DFT results

YCo4Ga (space group F-43m) was studied in PBEsol, where its lowest optical phonon at the zone centre (negative if imaginary) equals 109.7 cm⁻¹. cubic perovskite SrSiO<sub>3</sub> was studied in r2SCAN, where its lowest optical phonon at the zone centre (negative if imaginary) equals 254.6 cm⁻¹, its mean electronic relative permittivity equals 3.671, its long-wavelength refractive index (mean over directions) equals 1.916 and its birefringence (extraordinary less ordinary index) equals 0.000. Experimentally, SrSiO3 (monoclinic) has a refractive index of 1.637 (at 589 nm, larger of two listed indices). chalcostibite CuSbS<sub>2</sub> (space group Pnma, no. 62) (under biaxial strain of -0.8% in the (001) plane) was studied in PBEsol, where its lowest optical phonon at the zone centre (negative if imaginary) equals 30.43 cm⁻¹. Within PET-OMat-S (machine-learned potential), Cd2Zn2S3Se (space group Pm) is found to have a lowest optical phonon at the zone centre (negative if imaginary) of 46.07 cm⁻¹. Within PBEsol, CuNi<sub>2</sub>Hf (space group P4/mmm, no. 123) is found to have a lowest optical phonon at the zone centre (negative if imaginary) of 120.5 cm⁻¹. Within rev-vdW-DF2, Ag2InGaTe4 (space group I-4) (at 8 GPa) (remark: doubtful: the pseudopotential, basis or grid may have caused an error) is found to have a lowest optical phonon at the zone centre (negative if imaginary) of -50.79 cm⁻¹. AlMnCo<sub>2</sub> (space group P4/mmm, no. 123) was studied in HSE12s (remark: doubtful), where its lowest optical phonon at the zone centre (negative if imaginary) equals 131.7 cm⁻¹. In<sub>2</sub>SbAs (space group I-42d, no. 122) was studied in PBEsol, where its lowest optical phonon at the zone centre (negative if imaginary) equals 41.31 cm⁻¹, its mean lattice thermal conductivity at 300 K equals 10.68 W/(m K), its lattice thermal conductivity across the c axis at 300 K equals 10.62 W/(m K), its lattice thermal conductivity along the c axis at 300 K equals 10.78 W/(m K) and its mean lattice thermal conductivity at 300 K with a single isotope of each element equals 10.70 W/(m K).